First-principles data

Calculations on TaPt4Al5 (P4/mmm) with PET-OMat-S (machine-learned potential) yield a lowest optical phonon frequency at Γ (imaginary shown as negative) of 41.30 cm⁻¹.
Calculations on Ge3TeS3Se2 (P3m1) with PET-MAD-S 1.6 (machine-learned potential) (remark: doubtful: it includes the strain energy of another functional's geometry) yield a formation enthalpy of -0.15 eV atom⁻¹.
Calculations on InAl5P2As4 (P3m1) (-1.5% biaxial strain in the (0001) plane, other dimensions held) with r2SCAN yield a reciprocal of the direction-averaged inverse hole effective mass of 0.314 mₑ, a median photon energy of the optical transitions of 4.953 eV, an E_strained − E_unstrained of 6.370 meV per atom and a half-trace of the in-plane stress tensor (compression negative) of -3.053 GPa.
Calculations on Hf4VMoN4 (Cm) with PBEsol yield a formation enthalpy of -1.42 eV atom⁻¹.